Calculated properties

Crystal & Space group & Case & Method & Remark & Result \\
\hline
Al$_2$Mg$_2$Si$_6$C$_7$O$_3$ & P$\bar{3}$m1 & (01$\bar{1}$3) facet & r2SCAN+rVV10 & may be polar & surface energy σ 2.9 J m⁻² \\
K$_2$S$_{11}$ & C2 & - & HSE06 & - & calculated minimum vertical gap between the valence and conduction bands 2.57 eV \\
PdCd$_7$Cu$_{16}$Si$_8$Te$_8$S$_{24}$ & Cm & - & r2SCANh & - & total magnetic moment per atom 0.0 μB/atom \\
HgCuW$_4$Ta$_4$ & C2/m & - & r2SCAN & - & weighted surface energy of the Wulff shape 1.07 J m⁻²; area fraction of the dominant facet family in the Wulff shape 71 %; ECS flatness 4.51; elongation of the Wulff polyhedron 1.22; sphericity of the equilibrium crystal shape 0.61; 5 nm particle formation energy 0.231 eV/atom \\
Ba2Bi2O7 & Imma & (100) surface, against: TiO2 & r2SCAN+rVV10 & - & IE (semilocal DFT) 4.86 eV; electron affinity (semilocal DFT) 4.24 eV \\
Al$_7$InLu$_8$O$_{24}$ & P$\bar{1}$ & - & PBE0 & - & density ρ 8.43 g/cm³; energy above the lowest-energy combination of other phases 45 meV per atom \\
Zr$_{15}$Hf$_4$N$_{20}$ & P$\bar{3}$m1 & - & r2SCAN & - & total magnetic moment per atom 0.0 μB/atom \\
In$_8$Cu$_{16}$PbB$_7$HSe$_{31}$ & P1 & - & r2SCANh & - & total magnetic moment per atom 0.0 μB/atom \\
V$_{24}$Si$_{24}$SbAs$_{22}$Te & Cm & - & r2SCAN & - & total magnetic moment per atom 0.0 μB/atom \\
NdKTeSe & R3m & - & r2SCAN+rVV10 & - & density ρ 4.82 g/cm³; energy above the lowest-energy combination of other phases 12 meV per atom \\
CoNi$_8$Ge$_7$Te$_8$O$_{48}$ & P312 & - & r2SCAN+U & - & rigidity modulus 82 GPa; Young modulus 211 GPa \\
Al$_6$Mg$_4$O$_{13}$ & I$\bar{4}$3m & - & r2SCAN & - & calculated band gap E$_g$ 4.5 eV \\
Cs11La13N2Se3S20 & Pm & - & r2SCAN & - & K$_0$ 39 GPa \\
RuZrRhScTe$_2$ & P2$_1$/m & (10$\bar{1}$) facet & r2SCAN & on the Te side of (10−1), next to Rh and Sc & r2SCAN energy of CH$_4$ fragments coadsorbed on neighboring sites 0.13 eV \\
Cu$_4$Pd$_{10}$Ta & C2/m & - & r2SCAN & - & K$_0$ 184 GPa \\
BiCa$_3$I$_3$ & P2$_1$/m & - & DD-RSH-CAM with spin-orbit coupling & - & calculated DD-RSH-CAM minimum direct gap minus fundamental gap 0.00 eV \\